Simulation summary

At the r2SCANh level, orthorhombic Nd2TiO5 (remark: 4f levels left out) shows a calculated electronic band gap of 4.86 eV.
According to TASK, LiCuO in I4/mmm has a calculated electronic band gap of 1.96 eV.
According to HSE06, Li2MgCl4 in Imma has a calculated electronic band gap of 6.82 eV.
At the HSE06 level, HfTeO5 in P21/c shows a calculated electronic band gap of 4.16 eV.